Computed values

Boltzmann equation in the hybrid HSE06 run on rock-salt yttrium(III) nitride (Fm3̄m, no. 225), temperature: 300 finished: direction-averaged lattice thermal conductivity κ_lat at 300 K from the HSE06 phonon BTE = 21.35 W/m-K, lattice thermal conductivity along the least conductive direction at 300 K (BTE, HSE06) = 21.35 W/m-K, lattice thermal conductivity anisotropy ratio κ_max/κ_min at 300 K (BTE, HSE06) = 1.00, mean frequency-normalised phonon linewidth at 300 K from HSE06 Boltzmann transport = 1.76 %, relative coherence contribution to the lattice thermal conductivity at 300 K (BTE, HSE06) = 0.75 %
r2SCAN run on orthorhombic Y₂WN₄ (Pnma, no. 62) finished: modulus of rigidity = 68 GPa, modulus of elasticity = 176 GPa
r²SCAN+rVV10 run on monoclinic Cd₃Zn₅Br₁₆ (C2, no. 5) finished: total magnetic moment per atom = 0.00 μB/atom
r2SCAN run on CrB-type YCo (Cmcm, no. 63), (010) face finished: WF = 3.08 eV